Calculated properties

NbMoSe4 [Cm] was studied in r²SCAN+rVV10 (remark: doubtful: it includes the strain energy of another functional's geometry), where its energy of formation equals -0.8 eV/atom.
Within r²SCAN, monoclinic TaPO5 [C2/c, monoclinic] is found to have a mean distance from P to its 4 nearest neighbours of 1.528 Å.
Al3P2As [Cm] was studied in MACE-MPA-0 (machine-learned potential), where its bulk modulus equals 93 GPa.
Within GGA-PBEsol, hexagonal TiPdGe [P-62m, hexagonal] is found to have a density of states within about 0.4 eV of the Fermi level of 0.642 states/eV per atom.
Cs2ZrI6 [Fm-3m] was studied in GGA-PBEsol, where its volume equals 43 Å³/atom.
Within GGA-PBEsol, the (010) surface of RhCo4 [Immm] (7.0 Å film) is found to have a mean distance to the nearest neighbour of 2.393 Å, a distance between the film's outermost nuclei of 5.212 Å and a shortest distance between two atoms of 2.341 Å.
Within GGA-PBEsol, the hexagonal In (10-10) surface [P63/mmc, hexagonal] (5.8 Å slab) is found to have a mean distance to the nearest neighbour of 3.124 Å, a distance between the film's outermost nuclei of 3.073 Å and a shortest distance between two atoms of 3.124 Å.
Within GGA-PBE, a neutral H interstitial in GeSi11 [C2] (36-atom cell, Si-rich) is found to have a defect formation energy of 1.5 eV.